When the band of the Hf-O stretch of OH bonded to Hf (the lower in wavenumber of 2 such; one mode per cell) at the reacting site after the step O-HfCl2(OH)* + H2O → O-HfCl(OH)2* + HCl (earlier: HfCl4 binds at O-H and loses Cl as HCl, then H2O replaces the grafted group's Cl with OH, releasing HCl) on α-cristobalite SiO2(101) with a single-silanol density of 4.9 nm⁻² (1.6 nm² per periodic cell) is calculated with GGA-PBEsol (remark: not checked against measurements; the product may have lower forms), the surface-normal component of the infrared intensity per cell is 0.9 km/mol. We ran r2SCAN+rVV10 on WCl5 adsorption on chlorinated monoclinic HfO2(-111) bearing 2.3 μ1-Cl and 6.9 μ2-Cl per nm² (not dissociated, surface concentration 0.76E14 cm-2) and found that its deformation energy of the surface is 0.10 eV, its energy cost of distorting the adsorbate from its free geometry to its adsorbed geometry is 0.42 eV, its E_int between the deformed adsorbate and surface is -1.17 eV, its Ec^nl contribution to E_ads is -0.46 eV, its change in zero-point vibrational energy on adsorption is 0.02 eV and its largest harmonic wavenumber of the adsorbed species is 408 cm^-1.